reaction Ti(N(CH3)2)2Cl2* → Ti(N(CH3)2)2Cl* + Cl* on Si-terminated C54-TiSi2(111) precovered with 3.7 N(CH3)2 per nm², slab cell with a surface area of 1.36 nm² by rev-vdW-DF2 (remark: this method missed its lab check on clean surfaces' barriers; the saddle has no imaginary mode on a rigid slab; the surface itself rearranges; the layer rearranges into a higher form than its reference, and a lower one may exist; it binds differently on the clean surface) -> ΔE$_a$,app (covered − clean), with gas-phase reference states 2.28 eV
AlCl3* dissociation to AlCl2* and Cl* on the Al/Co-terminated CoAl(110) surface at a preadsorbed Al coverage of 14.3 nm⁻², 0.91 nm² cell by RPBE//rev-vdW-DF2 (remark: the clean surface's value is doubtful) -> ΔE$_a$,app (covered − clean), with gas-phase reference states -1.00 eV
reaction TiF4* + Al* → TiF3* + AlF* on Al-terminated γ-TiAl(110) precovered with 17.5 Al per nm², slab cell with a surface area of 1.37 nm² by r2SCAN+rVV10//rev-vdW-DF2 (remark: the same calculation in rev-vdW-DF2 missed its lab check on clean surfaces' barriers; the clean surface's value is doubtful; the barrier may be too low, as DFT didn't follow the whole path; the slab's lower magnetic state isn't used) -> ΔE$_a$,app (covered − clean), with gas-phase reference states 1.21 eV
reaction Rh(acac)(cod)* → Rh(cyclo[CCH2CH2CHCHCH2CH2CH])(acac)* + H* on Rh(211) precovered with 7.9 O per nm², 1.78 nm² cell, acac: acetylacetonate, cod: 1,5-cyclooctadiene by r2SCAN+rVV10//rev-vdW-DF2 (remark: the same calculation in rev-vdW-DF2 missed its lab check on clean surfaces' barriers; the surface itself rearranges; the clean surface was searched harder than the layer; the slab's lower magnetic state isn't used; it binds differently on the clean surface) -> ΔE$_a$,app (covered − clean), with gas-phase reference states 2.84 eV
the reaction CH3CH2OH* → CH3CH2O* + H* on Ru(0001) precovered with 2.9 CH2CHCH2 per nm², 1.02 nm² cell by optB88-vdW//rev-vdW-DF2 (remark: the same calculation in rev-vdW-DF2 missed its lab check on clean surfaces' barriers; it binds differently on the clean surface) -> ΔE$_a$,app (covered − clean), with gas-phase reference states -0.15 eV
Si$_3$H$_8$* → SiH$_3$SiHSiH$_3$* + H* on the Si-terminated NiSi$_2$(111) surface with 1.7 PF$_3$/nm² preadsorbed, slab cell with a surface area of 1.15 nm² by r2SCAN+rVV10//rev-vdW-DF2 (remark: the same calculation in rev-vdW-DF2 missed its lab check on clean surfaces' barriers; it binds differently on the clean surface) -> ΔE$_a$,app (covered − clean), with gas-phase reference states -0.01 eV
the reaction NiCl2* → NiCl* + Cl* on Ni/Si-terminated NiSi(111) precovered with 5.2 I per nm², 1.16 nm² cell by rev-vdW-DF2 (remark: this method missed its lab check on clean surfaces' barriers; the barrier may be too high, as the path starts above the reactants' lowest state; the saddle has no imaginary mode on a rigid slab; the layer rearranges into a higher form than its reference, and a lower one may exist; the saddle is mainly another motion than the bond's breaking) -> ΔE$_a$,app (covered − clean), with gas-phase reference states 1.48 eV
Co(CH$_2$CHCH$_2$)(CO)$_3$* → Co(CH$_2$CHCH)(CO)$_3$* + H* on the Si-terminated CoSi$_2$(111) surface with 5.4 CH$_3$/nm² preadsorbed, slab cell with a surface area of 1.49 nm² by rev-vdW-DF2 (remark: this method missed its lab check on clean surfaces' barriers; the surface itself rearranges; it binds differently on the clean surface) -> ΔE$_a$,app (covered − clean), with gas-phase reference states 0.26 eV
surface reaction AlH(CH$_3$)$_2$(ads) → Al(CH$_3$)$_2$(ads) + H(ads) on Al/Ir-terminated IrAl(110) initially covered with 7.8 Cl adatoms per nm², slab cell with a surface area of 1.02 nm² by optB88-vdW//rev-vdW-DF2 (remark: the same calculation in rev-vdW-DF2 missed its lab check on clean surfaces' barriers; the saddle has no imaginary mode on a rigid slab; the layer rearranges into a higher form than its reference, and a lower one may exist; the clean surface was searched harder than the layer; the saddle is mainly another motion than the bond's breaking; it binds differently on the clean surface; the clean surface's value is doubtful) -> ΔE$_a$,app (covered − clean), with gas-phase reference states 0.83 eV
Si$_2$H$_6$* → 2 SiH$_3$* step on MoSi$_2$(112) (tetragonal, Si-terminated) at an F precoverage of 16.9 atoms per nm², slab cell with a surface area of 1.24 nm² by r2SCAN+rVV10//rev-vdW-DF2 (remark: the same calculation in rev-vdW-DF2 missed its lab check on clean surfaces' barriers; the layer has a lower arrangement that the search missed; the surface itself rearranges; the layer rearranges into a higher form than its reference, and a lower one may exist; may include a further rebuilding of the surface; only an estimate, as no saddle converged; it binds differently on the clean surface) -> ΔE$_a$,app (covered − clean), with gas-phase reference states 3.83 eV
reaction Ru(acac)2(CO)2* → Ru(acac)2(CO)* + CO* on Al-terminated RuAl(100) precovered with 4.3 C2H5 per nm², 1.61 nm² cell, acac: acetylacetonate by optB88-vdW//rev-vdW-DF2 (remark: the same calculation in rev-vdW-DF2 missed its lab check on clean surfaces' barriers; it binds differently on the clean surface) -> ΔE$_a$,app (covered − clean), with gas-phase reference states 2.66 eV
the reaction Mo(C6H6)2* → Mo(cyclo[CCHCHCHCHCH])(C6H6)* + H* on Mo(321) precovered with 10.8 O per nm², 1.67 nm² cell by rev-vdW-DF2 (remark: this method missed its lab check on clean surfaces' barriers; the clean surface was searched harder than the layer; it binds differently on the clean surface) -> ΔE$_a$,app (covered − clean), with gas-phase reference states 4.21 eV
SiH$_2$Cl$_2$* → SiH$_2$Cl* + Cl* step on PtSi(011) with Si termination, axes b < a < c, and 5.1 F per nm² preadsorbed, slab cell with a surface area of 1.58 nm² by RPBE//rev-vdW-DF2 (remark: it binds differently on the clean surface) -> ΔE$_a$,app (covered − clean), with gas-phase reference states 1.85 eV
reaction Ni(CH2CHCH2)(Cp)* → Ni(cyclo[CCHCHCHCH])(CH2CHCH2)* + H* on Al/Ni-terminated NiAl(110) precovered with 22.4 Ni per nm², slab cell with a surface area of 0.94 nm² by rev-vdW-DF2 (remark: this method missed its lab check on clean surfaces' barriers; the barrier may be too high, as the path starts above the reactants' lowest state; only an estimate, as no saddle converged; it binds differently on the clean surface) -> ΔE$_a$,app (covered − clean), with gas-phase reference states -2.34 eV
reaction Ni(CH2CHCH2)2* → Ni(CH2CHCH2)(CH2CHCH)* + H* on Ni-terminated δ-Ni2Si(100) (axes b < a < c) precovered with 7.6 H per nm², slab cell with a surface area of 1.05 nm² by optB88-vdW//rev-vdW-DF2 (remark: the same calculation in rev-vdW-DF2 missed its lab check on clean surfaces' barriers; the layer rearranges into a higher form than its reference, and a lower one may exist; it binds differently on the clean surface) -> ΔE$_a$,app (covered − clean), with gas-phase reference states 0.66 eV
HF dissociation (HF* → F* + H*) on Mo$_3$Si(110), Si terminated, at a F precoverage of 8.9 per nm², slab cell with a surface area of 1.35 nm² by r2SCAN+rVV10//rev-vdW-DF2 (remark: the same calculation in rev-vdW-DF2 missed its lab check on clean surfaces' barriers; the surface itself rearranges; it binds differently on the clean surface) -> ΔE$_a$,app (covered − clean), with gas-phase reference states -0.23 eV